compound & case & method & remark & result \\
\hline
bare (100) face of TiN & inhibitor layer of CF3C2H4SH (bound by CF3C2H4SH → C3H4SF3* + ½ H2), 1.78 nm² supercell & r2SCAN+rVV10 & this method missed its lab check on layers' densities and losses; its electronic state is in doubt; the full layer is bonded otherwise than a lone molecule & saturation coverage (until sites run out or further molecules gain over 0.7 eV less than the first) 5.6 molecules per nm² \\
bare tetragonal W2N(001), of the β-Mo2N type & inhibitor layer of (dimethylamino)trimethylsilane (bound by SiMe3(NMe2) → SiC5H14N* + ½ H2), 1.46 nm² cell & rev-vdW-DF2//r2SCAN+rVV10 & r2SCAN+rVV10 missed its lab check on layers' densities and losses; its electronic state is in doubt; the slab has a lower form & saturation coverage (until sites run out or further molecules gain over 1.3 eV less than the first) 2.0 molecules per nm² \\
amorphous HfO2 with 6.7 OH per nm² & inhibitor layer of p-toluidine (bound by toluidine + OH* → C7H8N* + H2O), 1.19 nm² cell & ωB97M-V//r2SCAN+rVV10 & r2SCAN+rVV10 missed its lab check on layers' densities and losses; one patch of a glass that a learned potential made; the full layer is unfavourable at 200 °C and 100 Pa & saturation coverage (until sites run out or further molecules gain over 0.5 eV less than the first) 4.2 molecules per nm² \\
bare Ru(10-10) & inhibitor layer of butanethiol (bound by BuSH → C4H9S* + ½ H2), 0.92 nm² cell & rev-vdW-DF2//r2SCAN+rVV10 & r2SCAN+rVV10 missed its lab check on layers' densities and losses; its electronic state is in doubt & saturation coverage (until sites run out or further molecules gain over 2.0 eV less than the first) 6.5 molecules per nm² \\
bare TaN(100) (cubic, distorted) & inhibitor layer of (dimethylamino)trimethylsilane (bound by SiMe3(NMe2) → SiC5H14N* + ½ H2), 1.54 nm² supercell & optB88-vdW//r2SCAN+rVV10 & r2SCAN+rVV10 missed its lab check on layers' densities and losses; its electronic state is in doubt & saturation coverage (until sites run out or further molecules gain over 0.7 eV less than the first) 1.9 molecules per nm² \\